Computed values

| Formula | Case | Theory | Calculated electronic gap between occupied and empty levels [eV] |
|---|---|---|---|
| tetragonal Ag₂HgI₄ | neutral Ag vacancy (site 2 of 2), 35-atom cell | HSE | 0.000 |
| 1T-TiS₂ | substitutional Sb impurity at the Ti site, 1 in 9 | HSE | 0.000 |